Computed values

[optB88-vdW] B2 NiMn (space group Pm-3m, #221): DOS near EF (about ±0.4 eV) = 0.787 states/eV per atom, spin polarization P close to the Fermi level = -47.20 %, largest atomic spin magnetic moment = 3.468 μB
[optPBE-vdW] SrCu2As2 (space group P4/nmm), (100) surface, 8.5 Å film: work function φ = 4.2 eV
[optB86b-vdW] HfTiTe4 (space group P2/m, #10), two-dimensional crystal, 1-layer slab: work function φ = 5.0 eV
[DFT-HSE06] Ca5Pd4Au (space group P4/mmm), (110) surface, 9.9 Å film: work function φ = 3.0 eV